Computed values

At the optB88-vdW//rev-vdW-DF2 level, the reaction Si3H8* → SiH3SiH2SiH2* + H* on Si-terminated C54-TiSi2(111) precovered with 3.7 N(CH3)2 per nm² (1.36 nm² cell) (remark: the same calculation in rev-vdW-DF2 missed its lab check on clean surfaces' barriers; the surface itself rearranges; the layer rearranges into a higher form than its reference, and a lower one may exist; it binds differently on the clean surface) shows a ΔΔE_TS (covered − clean, each vs. gas phase) of 1.01 eV. At the ωB97M-V//ωB97X-D3(BJ) level, the exchange reaction SnHCl3(g) + BH3(g) → SnH2Cl2(g) + BH2Cl(g) (remark: not checked against measurements) shows a 298 K reaction enthalpy of -21.9 kJ/mol, a ΔG_r at 1 bar and 100 °C of -28.3 kJ/mol, a ΔG_r at 1 bar and 200 °C of -30.1 kJ/mol, a ΔG_r at 1 bar and 300 °C of -31.9 kJ/mol and a ΔG_r at 1 bar and 400 °C of -33.8 kJ/mol. At the r2SCAN+rVV10 level, one Cl atom on free-standing monolayer 1H-WSe2 with one Se vacancy in the upper face (where it lands from above) shows a max. antiparallel local moment (PAW sphere, absolute value) of 0.09 Bohr magnetons and a magnitude of the largest atomic moment in its PAW sphere of 0.33 Bohr magnetons. According to r2SCAN+rVV10//rev-vdW-DF2, adsorbed CHCHC on Si-terminated Mo5Si3(110) (remark: the same calculation in rev-vdW-DF2 missed its lab check) has a formation energy ΔE_f with respect to gaseous CH4 and H2 of 4.02 eV. At the optB88-vdW//rev-vdW-DF2 level, CCHCHCHCC adsorbed on N-precovered Ir(111) with 3.9 N atoms per nm² (1.03 nm² cell) (remark: the same calculation in rev-vdW-DF2 missed its lab check on clean surfaces) shows a formation energy ΔE_f with respect to gaseous CH4 and H2 of 7.26 eV and a weakening of adsorption relative to the clean surface (positive if weaker) of 0.92 eV. At the r²SCAN level, vacancy-assisted beryllium migration in Pd2Si (space group P-62m) (on Pd's site, paired with a vacancy of Pd) shows a Bader charge on Be at the saddle point of 1.53 e, a local magnetic moment on Be in the transition state of 0 Bohr magnetons, a relaxation volume ΔV_rel at the transition state of -2.6 Å^3, a closest Be-Pd contact in the saddle-point configuration of 2.29 Å and a closest Be-Si contact in the saddle-point configuration of 2.44 Å. According to DD-r2SCAN, a complex of the oxygen self-interstitial and tungsten substituting for indium in InGaZnO4 (space group P2/m) (with its cations ordered, on the In site with 6 O neighbours at a mean 2.19 Å, net spin 1 μB at charge +2 and 0 μB at charge +1, in a metastable form at charge +1) (remark: one charge is never the lowest (negative U); such values missed their lab check) has an emission linewidth at 0 K for electron capture by the +2 charge state of 0.46 eV. According to TASK on r2SCAN geometries, Zn2SnO4 (P4122) with 6.25% Ta substitution for Zn (1.5×10²¹ cm⁻³) (periodic array of neutral dopants, site beside 6 O, at the undoped r2SCAN lattice, site symmetry 1, no spin-orbit coupling) (remark: not checked against measurements; its carriers are neither clearly free nor bound) has a dopant-induced shift ΔE of the lowest-lying sublevel of the majority-spin valence-band edge of -0.344 eV, a share of the majority-spin VBM spectral weight carried by the lowest split level of 13 %, an energy of the second-lowest majority-spin VBM-derived level relative to the undoped VBM of -0.047 eV and a spectral weight of the second-lowest majority-spin level derived from the valence-band edge of 62 %. According to harmonic transition-state theory on optB88-vdW//rev-vdW-DF2, SiH3CH3* → SiH2CH3* + H* on tetragonal MoSi2(112), Si-terminated, 6.5 CH3 nm⁻² precoverage (1.24 nm² cell) (remark: the same calculation in rev-vdW-DF2 missed its lab check on clean surfaces' barriers; the surface itself rearranges; the layer rearranges into a lower form than its reference; the layer has a lower arrangement that the search missed; the barrier may be far too high, as the path may not begin at the reactant's lowest pose; counts from the reactant's rearranged layer; the top may be too high, as its layer is in a higher form than the reactant's; may include a further rebuilding of the surface; the barrier may be far too high, as the top wasn't joined to the reactant; no saddle, as the path falls straight to the products) has a decadic logarithm of the forward rate coefficient in s⁻¹ at 200 °C of 2.6, a decadic logarithm of the forward rate coefficient in s⁻¹ at 300 °C of 4.0 and a decadic logarithm of the forward rate coefficient in s⁻¹ at 400 °C of 5.0. At the G0W0@ωB97X-D3(BJ)//ωB97X-D3(BJ) level, gaseous Pd(hfac) (name: (hexafluoroacetylacetonato)palladium) (remark: not checked against measurements) shows a binding energy of occupied level 25 counted down from the HOMO, degenerate levels counted once of 18.5 eV, a binding energy of occupied level 26 counted down from the HOMO, degenerate levels counted once of 20.4 eV, a binding energy of occupied level 27 counted down from the HOMO, degenerate levels counted once of 20.9 eV, a binding energy of occupied level 28 counted down from the HOMO, degenerate levels counted once of 22.0 eV, a binding energy of occupied level 29 counted down from the HOMO, degenerate levels counted once of 23.7 eV and a binding energy of occupied level 30 counted down from the HOMO, degenerate levels counted once of 24.6 eV. According to r2SCAN+rVV10, a freestanding (011)-oriented ZrO2 thin film 8 cation layers thick, cut from the ferroelectric orthorhombic Pca2_1 phase (polar axis c, at -3% biaxial strain, with 1 × (OH⁻ added on the positive face and H⁺ added on the negative face) per 36 Å² cell) (remark: not checked against measurements; the bare film is only metastable; it may have no barrier to the lower form; sensitive to the arrangement of H; only metastable) has an ionisation potential shift relative to the clean slab (measured from the bulk valence band maximum, averaged over the two faces) of -0.37 eV. At the r2SCAN+rVV10 level, the band of the antisymmetric C-H stretch of CH3 bonded to Si (6 modes per cell) at the reacting site before the step O-SiMe3* + ZnEt2 → O-ZnEt* + SiMe3Et (earlier: SiMe3(NMe2) binds at O-H and loses NMe2 as HNMe2) on hydroxylated (101) face of α-cristobalite SiO2 with 4.9 OH nm⁻² present as single silanols (1.6 nm² cell) (remark: not checked against measurements) shows an IR band intensity per simulation cell (electric field along the surface normal) of 16 km/mol. At the DD-PBE0 on HSE06 geometries level, Al on Zr's site next to W on Hf's site in HfZrO4 (space group Pc) (polar orthorhombic phase, Hf and Zr in alternate (001) planes, charge -3, spin 1, about C1 symmetry, nucleus: Al with 6 O at 1.83 to 2.09 Å, part of the defect, 3.66 Å from the atom with the most spin) (remark: the isotropic part lacks core polarization) shows an a_iso(²⁷Al) of 13.8 MHz and a ²⁷Al dipolar hyperfine coupling b (A_∥ = a_iso + 2b) of 0.88 MHz. At the LAK + defect scattering theory level, a complex of a silicon vacancy and an interstitial oxygen atom in Ni2Si (space group Pnma) (remark: not checked against measurements) shows a direction-averaged residual resistivity per atomic percent in the dilute limit of 36.1 μΩ cm per at.%. At the r²SCAN level, He migration by the interstitial mechanism in WC (space group P-6m2) (at the highest saddle for diffusion in three dimensions, He next to 1 C and 2 W, host C displaced off the lattice sites) shows a Bader charge on He of -0.10 e and a Bader atomic volume of helium of 3.2 Å^3. According to optB88-vdW//rev-vdW-DF2, H2O adsorbed on a (0001) ruthenium surface already carrying 2.5 acetylacetonate groups per square nanometer (1.59 nm² cell, acac: acetylacetonate) (remark: the same calculation in rev-vdW-DF2 missed its lab check on clean surfaces; the clean surface's cell may differ in width) has a weakening of adsorption relative to the clean surface (positive if weaker) of -0.64 eV. At the LAK on r2SCAN geometries level, heavily Zn-doped GaAlAs2 (P-4m2) with 6.25% substitution on the Al sublattice (6.8×10²⁰ cm⁻³) (ordered alloy, periodic array of neutral dopants, at the undoped r2SCAN lattice, no spin-orbit coupling) (remark: the same calculation in HSE06 missed its lab check) shows an absorption-edge blueshift of the pristine host in the rigid-band approximation (RBA) at equivalent hole doping of 0.220 eV, a hole optical mass from rigid-band filling of the pure host to the same carrier concentration of 0.498 m_0 and a rigid-band unscreened plasma energy of the pristine host at equal hole density of 1.38 eV. According to r2SCAN+rVV10//rev-vdW-DF2, solid Fe(C5H4Br)2 (C5H4Br has SMILES Brc1ccc[cH-]1) (molecular crystal, space group P21, 2 formula units per primitive cell) (remark: the same calculation in rev-vdW-DF2 missed its lab check on differences between like compounds; melting and decomposition are ignored) has a log10(p_vap/Pa) at 25 °C of -1.5, a log10(p_vap/Pa) at 50 °C of -0.1, a log10(p_vap/Pa) at 100 °C of 2.0, a log10(p_vap/Pa) at 150 °C of 3.6 and a solid–vapour equilibrium temperature at 1 Torr of 377 K. According to optB88-vdW on rev-vdW-DF2 geometries, an ordered monolayer of the alkene C12H7F17 (C-H* + R-CH=CH2 → C-CH2CH2R*, R = 1H,1H,2H,2H-perfluorodecyl) on H-terminated diamond(111), with one H on each top C atom (2.61 molecules per nm², 1 per cell) (remark: not checked against measurements) has an average reaction energy per adsorbate (uncoated surface and gas as reference, negative = favourable) of -1.27 eV. According to HSE06, interstitial Cl near the interface of amorphous HfO2 on amorphous InGaZn4O7 (3.2 Å into the amorphous InGaZn4O7 from interface 2, bonded to 3 Hf + 1 In + 1 Zn at charge +3, bonded to 2 Zn at charge -1) (remark: one site in one model; the glass itself may hold the carrier; not converged with the cell's size; this method missed its lab check) has a defect level (+1/-1) above E_V of a-InGaZn4O7 of 1.48 eV, an energy from the +1/-1 transition level up to the amorphous InGaZn4O7 CBM of 0.99 eV, a defect level (+1/-1) above E_V of a-HfO2 of 1.51 eV and an energy from the +1/-1 transition level up to the amorphous HfO2 CBM of 4.04 eV. At the r²SCAN level, manganese substituting for titanium in rutile (TiO2) (net spin 3 μB at charge 0 and 4 μB at charge -1) (remark: depends on the cell's size; such values missed their lab check) shows a lattice relaxation energy in charge state 0, starting from the relaxed structure of charge state -1 of 0.83 eV, a Huang–Rhys factor S for relaxation in charge state 0 from the geometry of charge state -1 of 19, an accepting-mode phonon energy ħΩ for charge state 0, along the 0/-1 configuration coordinate of 36 meV, a lattice relaxation energy in charge state -1, starting from the relaxed structure of charge state 0 of 0.70 eV, a Huang–Rhys factor S for relaxation in charge state -1 from the geometry of charge state 0 of 16 and an accepting-mode phonon energy ħΩ for charge state -1, along the 0/-1 configuration coordinate of 34 meV. According to r²SCAN, GaSb (space group F-43m) (in tension along [110], other stresses relaxed) has a true stress in tension at 25% strain of 9.39 GPa and a true stress in tension at 27.5% strain of 9.20 GPa. At the ωB97M-V/SMD//B3LYP-D4 level, aqueous-phase Hf–O bond scission in the cluster model Hf(OH)3–OY(OH)2(H2O) of doped or mixed HfO2, etchant OH⁻ (3 further explicit waters, etchant at 1 mol/L, hydrolysis) (remark: this method missed its lab check; the metal has fewer neighbors than in many solids, so may react far more easily than its film; the metal may hold too few waters; ωB97M-V's barriers on metals are below measured ones; forms with a further bridge, which can be much lower, were left out) shows a largest free energy barrier at 25 °C measured from the reactants or any preceding minimum of 64.5 kJ/mol and a log10(k_Eyring/s⁻¹) per bond at 25 °C with 1 mol/L etchant of 1.5. At the RPBE on r2SCAN geometries level, rhenium substituting for zirconium in ZrC (space group Fm-3m) (rich limits set by the pure elements or spontaneous vacancies, ignoring other compounds) (remark: not checked against measurements) shows a solution energy of Re under Zr-rich conditions, relative to bulk Re of 2.00 eV and a solution energy of Re under C-rich conditions, relative to bulk Re of 1.12 eV. At the rev-vdW-DF2 level, the elementary step RhF6* → RhF5* + F* on Zn-covered Rh(111) with 15.9 preadsorbed Zn atoms per nm² (1.01 nm² cell) (remark: this method missed its lab check on clean surfaces' barriers; it binds differently on the clean surface; further bonds break past the saddle) shows a ΔΔE_TS (covered − clean, each vs. gas phase) of -1.22 eV. According to r2SCAN on HSE06 geometries, a complex of yttrium substituting for aluminum and germanium substituting for aluminum in 2H-AlN (charge 0, spin 1/2, about C1 symmetry, nucleus: Y with 5 N at 2.16 to 2.93 Å, part of the defect, 2.92 Å from the atom with the most spin) (remark: this charge is never the stable one; the isotropic part lacks core polarization) has a ⁸⁹Y Fermi contact coupling a_iso of -14.2 MHz and a ⁸⁹Y uniaxial hyperfine constant (A∥ − a_iso)/2 of -6.64 MHz. According to r2SCAN with HSE06 band edges, barium substituting for yttrium in YAl3N4 (space group Cm) (an ordered alloy) (remark: this method missed its lab check) has a maximum stable charge state, q_max of 1 e and a lower end of the stable charge-state range of -1 e. At the RPBE ΔSCF on r2SCAN+rVV10 geometries level, a surface W atom (bonded to 10 W, and to N of the adsorbate; 0.1 Å above the adsorbate-free surface's top heavy atom) beside intact adsorbed HNMe2 on clean W(110) (coverage 0.88 per nm²) (remark: its lab check passed, but had no case like this) shows an E_B(W 4f7/2) (E_F = 0, calibrated to one experimental line) of 31.32 eV and a tungsten 4f7/2 core-electron binding energy shift (ΔCEBE) from the same level in the substrate of -0.07 eV. At the ωB97M-V//r2SCAN+rVV10 level, XeF2 on clean hexagonal La2O3(0001) (coverage 0.83 per nm², reacted: split into Xe (on La) and 2 × F (on La), 2 Xe-F bonds opened) (remark: not checked against measurements; other products may be lower) shows a reactive adsorption energy from the gas (negative if exothermic) of -4.71 eV. At the r2SCAN ΔSCF on HSE06 geometries level, a Hf atom (bonded to 5 O at 1.93 to 2.28 Å; 2.0 Å from the defect's centre; 1.2 Å into the monoclinic HfO2 from the interface) at an O vacancy (charge 0; 2.5 Å into the monoclinic HfO2 from the interface) in a stack of m-HfO2(001) on a-SiO2 (remark: atoms' shifts narrowly missed their lab check; one small model of the interface; the frozen core made Hf's shifts 21% too large in test molecules) shows a Hf 4f binding energy shift with respect to the average peak position within the monoclinic HfO2 without the defect of -0.76 eV. According to rev-vdW-DF2, CHCHCH adsorbed on Si-terminated NiSi2(111) precovered with 15.6 Si per nm² (1.15 nm² cell) (remark: the surface itself rearranges; the layer rearranges into a lower form than its reference) has a minimum bond length from adsorbed-species carbon to surface silicon of 1.86 Å, a d_max(C-H) within the adsorbate of 1.10 Å and a longest C-C bond length in the adsorbate of 1.48 Å. According to r²SCAN, an In atom (bonded to 6 O; 3.98 Å from the defect) at an O vacancy holding two H (charge +2; as one H on metal and a hydroxyl; the missing O was bonded to 3 Ga; nearest metals Ga at 1.9 Å, Ga at 2.0 Å, Ga at 2.4 Å, In at 3.3 Å and Ga at 3.3 Å) in amorphous In-Ga oxide (In:Ga = 1:1) (remark: not checked against measurements; a learned potential made the glass; without the cell's charged background, about 0.2 eV higher per unit of positive charge; with the core hole its sign may differ) has an initial-state In 1s core-level binding energy shift relative to the In average in the defect-free film of -0.10 eV and a change in the atom's initial-state In 1s binding energy on introducing the defect of 0.18 eV.